DFT results

Compound  Space group  Case  Theory  Remark  Surface energy [J/m²]
SbPS4(110) surface  No. 20  5.4-Å-thick slab  SevenNet-l3i5+D3(BJ) (machine-learned potential)  -  0.11
CaIr2Sn2  P4/nmm  (110) surface, 4.4 Å film  r2SCAN+rVV10  doubtful: it includes the strain energy of another functional's geometry  1.12
MnFe2  Fmmm  (001) surface, 6.0 Å film  GGA-PBEsol  -  2.96
YMoN3(010) surface  No. 11  7.3-Å-thick slab  r²SCAN  -  1.23